Calculated properties

We ran HSE on Mg substituting for Si in BaSi2 in P6/mmm (1 in 24) (remark: doubtful: the cells may differ in a second way, such as a distortion that only some of them made, so their differences needn't come from the stated change) and found that its substitutional energy is -0.60 eV.